SevenNet-l3i5 (machine-learned potential) run on Hf-Zn-Ga compound Hf2Zn2Ga (P4/mbm, tetragonal) finished: bulk modulus K = 122 GPa
DFT-PBEsol run on BaVAs2O8 (C2/m) finished: bulk modulus K = 58 GPa
DFT-PBEsol run on Mg2FeTaO6 (R3) (remark: not the ground state) finished: bulk modulus K = 166 GPa
PET-MAD-S 1.6 (machine-learned potential) run on Rb2TeCl4I2 (I4/m, tetragonal) finished: bulk modulus K = 9 GPa
PET-OMat-S (machine-learned potential) run on Nb-Ni compound NbNi (P4/mmm, tetragonal) finished: bulk modulus K = 178 GPa
SevenNet-l3i5 (machine-learned potential) run on CrNiN2 (chromium nickel nitride) (I-42d, tetragonal) finished: bulk modulus K = 134 GPa
SevenNet-0 (machine-learned potential) run on Ba3NbSn2O9 (P-3m1) finished: bulk modulus K = 105 GPa
PET-OMAD-S (machine-learned potential) run on GaGe3C3N (Pm, monoclinic) finished: bulk modulus K = 175 GPa
rVV10+SOC run on NbVB (niobium vanadium boride) (I4/mmm, tetragonal) finished: bulk modulus K = 232 GPa
EAM (force field) run on Co-Ni compound Co2Ni7 (P-31m, trigonal) finished: bulk modulus K = 179 GPa
DFT-PBEsol run on Ni3Au2CuSn6 (P-31m) finished: bulk modulus K = 113 GPa
MACE-MPA-0 (machine-learned potential) run on Ba2Ta2O7 (C2/m) finished: bulk modulus K = 55 GPa
PET-MAD-S 1.6 (machine-learned potential) run on Sc-Ag-Al compound Sc5Ag4Al (P4/mmm, tetragonal) finished: bulk modulus K = 77 GPa
DFT-r2SCAN run on Cd2Mg2SeTe3 (Amm2, orthorhombic) finished: bulk modulus K = 41 GPa
DFT-PBEsol run on ScPd7As2 (scandium palladium arsenide) (I4/mmm, tetragonal) finished: bulk modulus K = 165 GPa
DFT-PBEsol run on GdY3Sc4O12 (gadolinium yttrium scandium oxide) (Pm, monoclinic) finished: bulk modulus K = 176 GPa
PET-OMat-S (machine-learned potential) run on Hf-Ta-W-Sn compound Hf2TaW3Sn2 (Cm, monoclinic) finished: bulk modulus K = 163 GPa
vdW-DF-cx run on SnZnS2 (tin zinc sulfide) (P63mc, hexagonal) finished: bulk modulus K = 51 GPa
MACE-MPA-0 (machine-learned potential) run on W-Fe-Pt compound WFePt2 (I4/mmm, tetragonal) finished: bulk modulus K = 283 GPa
MACE-MPA-0+D3(BJ) (machine-learned potential) run on BiCa2PO6 (Cmc21, orthorhombic) finished: bulk modulus K = 74 GPa
DFT-PBEsol run on BiAuPtBaSb (P21/m, monoclinic) finished: bulk modulus K = 79 GPa
DFT-HSE06 run on AuRb2K3O2Te (P-4m2, tetragonal) finished: bulk modulus K = 23 GPa
PET-OMAD-S (machine-learned potential) run on Y-Au-Al compound YAu6Al (C2/m, monoclinic) finished: bulk modulus K = 128 GPa
DFT-PBEsol run on Mn2TiS4 (manganese titanium sulfide) (C2/m, monoclinic) finished: bulk modulus K = 82 GPa